Calculated properties

Formula & Symmetry & Theory & Result \\
\hline
CdTlPSe & R3m & GAM & elastic constant C44 16.06 GPa; Poisson's ratio (Hill average) 0.282; longitudinal speed of sound in a polycrystal 3.302 km/s; transverse speed of sound in a polycrystal 1.819 km/s; elastic Debye temperature 193.8 K \\
TaVPd2Al2 & No. 115 & PBEsol & elastic constant C44 69.85 GPa; Poisson's ratio (Hill average) 0.329; longitudinal speed of sound in a polycrystal 5.416 km/s; transverse speed of sound in a polycrystal 2.733 km/s; elastic Debye temperature 353.4 K \\
SrPbSO6 & No. 149 & PET-OMat-S (machine-learned potential) & elastic constant C44 37.84 GPa; Poisson's ratio (Hill average) 0.292; longitudinal speed of sound in a polycrystal 5.076 km/s; transverse speed of sound in a polycrystal 2.749 km/s; elastic Debye temperature 379.6 K \\
ordered KAl0.5Ga0.5Te2 & No. 121 & SevenNet-0 (machine-learned potential) & elastic constant C44 5.86 GPa; Poisson's ratio (Hill average) 0.299; longitudinal speed of sound in a polycrystal 2.523 km/s; transverse speed of sound in a polycrystal 1.352 km/s; elastic Debye temperature 139.1 K \\
W2GaC & No. 160 & MACE-MPA-0 (machine-learned potential) & elastic constant C44 96.85 GPa; Poisson's ratio (Hill average) 0.321; longitudinal speed of sound in a polycrystal 4.679 km/s; transverse speed of sound in a polycrystal 2.405 km/s; elastic Debye temperature 339.9 K \\
CaMgAgY & F-43m & PBEsol & elastic constant C44 29.12 GPa; Poisson's ratio (Hill average) 0.301; longitudinal speed of sound in a polycrystal 4.104 km/s; transverse speed of sound in a polycrystal 2.191 km/s; elastic Debye temperature 248.3 K \\
TaMo5Pt2 & P-4m2 & PET-OMat-S (machine-learned potential) & elastic constant C44 51.95 GPa; Poisson's ratio (Hill average) 0.358; longitudinal speed of sound in a polycrystal 4.993 km/s; transverse speed of sound in a polycrystal 2.350 km/s; elastic Debye temperature 312.6 K \\
SrTi2Pt2 & No. 139 & PET-OMat-S (machine-learned potential) & elastic constant C44 37.38 GPa; Poisson's ratio (Hill average) 0.323; longitudinal speed of sound in a polycrystal 4.092 km/s; transverse speed of sound in a polycrystal 2.094 km/s; elastic Debye temperature 252.0 K \\
Sc2IrAg & No. 123 & MACE-MPA-0 (machine-learned potential) & elastic constant C44 47.68 GPa; Poisson's ratio (Hill average) 0.333; longitudinal speed of sound in a polycrystal 4.242 km/s; transverse speed of sound in a polycrystal 2.121 km/s; elastic Debye temperature 269.9 K \\
SnGeSi4 & No. 156 & GFN1-xTB (tight binding) & elastic constant C44 29.51 GPa; Poisson's ratio (Hill average) 0.305; Vickers hardness (empirical estimate) 4.992 GPa; longitudinal speed of sound in a polycrystal 5.785 km/s; transverse speed of sound in a polycrystal 3.065 km/s; elastic Debye temperature 354.1 K \\
ordered Cs0.5Na0.5MgP & No. 99 & PET-OMat-S (machine-learned potential) & elastic constant C44 4.18 GPa; Poisson's ratio (Hill average) 0.272; longitudinal speed of sound in a polycrystal 3.675 km/s; transverse speed of sound in a polycrystal 2.058 km/s; elastic Debye temperature 225.6 K \\
ordered Ga0.75Al0.25P0.75Sb0.25 & No. 160 & PBEsol & elastic constant C44 36.60 GPa; Poisson's ratio (Hill average) 0.274; Vickers hardness (empirical estimate) 5.796 GPa; longitudinal speed of sound in a polycrystal 5.401 km/s; transverse speed of sound in a polycrystal 3.015 km/s; elastic Debye temperature 355.8 K \\